{"compound": "LuOs₂Si₂ (100)", "space_group": "I4/mmm, #139", "system": "film thickness 8.2 Å", "method": "PBEsol", "density of states within about 0.2 eV of the Fermi energy [states/eV per atom]": 0.851}
{"compound": "B27 iron monoboride (001)", "system": "film thickness 5.9 Å", "method": "PBEsol", "density of states within about 0.2 eV of the Fermi energy [states/eV per atom]": 0.608, "spin polarization near the Fermi level [%]": -50.22, "largest atomic spin magnetic moment [Bohr magnetons]": 1.936}